First-principles data

Task: estimate the RPBE result for Dy3Sb2Te (space group Immm, orthorhombic).
Answer: DFT-RPBE adsorption energy E_ads of N 0.54 eV

Task: estimate the RPBE result for HoRhSb (space group Pnma) (remark: −1.47 eV on another face).
Answer: DFT-RPBE adsorption energy E_ads of N -0.01 eV

Q: What does RPBE give for the (100) surface of Sc3ZrO (space group Cm, monoclinic)?
A: The DFT-RPBE adsorption energy E_ads of N is -2.80 eV.

Task: estimate the RPBE result for TlHo5Te4 (space group I4/m, tetragonal) (remark: −0.24 eV on another face).
Answer: DFT-RPBE adsorption energy E_ads of N -0.44 eV

Q: What does RPBE give for the (100) surface of Tl5CeS4 (space group C2/m, monoclinic) (remark: relaxed again to an a axis 23% longer than its try's)?
A: The DFT-RPBE adsorption energy E_ads of N is 1.96 eV.

Task: estimate the RPBE result for the (310) surface of CaNi4Ga2 (space group P4_2/mnm, tetragonal).
Answer: DFT-RPBE adsorption energy E_ads of N -0.50 eV

Task: estimate the RPBE result for Cu4Al3 (space group Pm).
Answer: DFT-RPBE adsorption energy E_ads of N -0.63 eV

Task: estimate the RPBE result for the (001) surface of Mn24Ni5 (space group C2) (remark: relaxed again into space group I-43m, with a volume 13% smaller than its try's).
Answer: DFT-RPBE adsorption energy E_ads of N -1.11 eV

Task: estimate the RPBE result for the (10-11) surface of hexagonal ZrO (space group P-62m).
Answer: DFT-RPBE adsorption energy E_ads of N -1.92 eV

Task: estimate the RPBE result for the (11-24) surface of CaSmGa (space group P6_3/mmc, hexagonal).
Answer: DFT-RPBE adsorption energy E_ads of N -1.79 eV

Q: What does RPBE give for the (100) surface of MnFeSi2 (space group P2_1, monoclinic)?
A: The DFT-RPBE adsorption energy E_ads of N is 0.12 eV.

Task: estimate the RPBE result for the (10-14) surface of HfNbC2 (space group R-3m).
Answer: DFT-RPBE adsorption energy E_ads of N 0.31 eV

Q: What does RPBE give for the (110) surface of Mn2VGa (space group Fm-3m, cubic)?
A: The DFT-RPBE adsorption energy E_ads of N is -1.66 eV.

Task: estimate the RPBE result for the (001) surface of La3Mn4Sn4 (space group Immm, orthorhombic) (slab: large).
Answer: DFT-RPBE adsorption energy E_ads of N -1.88 eV, DFT-RPBE adsorption energy E_ads of O -2.65 eV and nitrogen adsorption energy minus oxygen adsorption energy calculated with the RPBE functional 0.767 eV

Q: What does RPBE give for the (110) surface of LaZn3In (space group Cmme) (remark: relaxed again to a volume 8% larger than its try's)?
A: The DFT-RPBE adsorption energy E_ads of N is -0.10 eV.

Q: What does RPBE give for the (001) surface of La4CoBi2 (space group I4/mmm, tetragonal)?
A: The DFT-RPBE adsorption energy E_ads of N is -0.43 eV.

Task: estimate the RPBE result for the (121) surface of Cu4Si (space group I4/m, tetragonal).
Answer: DFT-RPBE adsorption energy E_ads of N 0.90 eV

Task: estimate the RPBE result for Zr5BN4 (space group I4/m, tetragonal).
Answer: DFT-RPBE adsorption energy E_ads of N -0.88 eV

Task: estimate the RPBE result for the (101) surface of Sr4In2N (space group I4_1/amd, tetragonal).
Answer: DFT-RPBE adsorption energy E_ads of N -0.21 eV

Task: estimate the RPBE result for the (0001) surface of Mg2PtSi (space group P6_3/mmc, hexagonal).
Answer: DFT-RPBE adsorption energy E_ads of N -0.45 eV

Task: estimate the RPBE result for Y2Zn3Si (space group Pmc2_1, orthorhombic).
Answer: DFT-RPBE adsorption energy E_ads of N -1.12 eV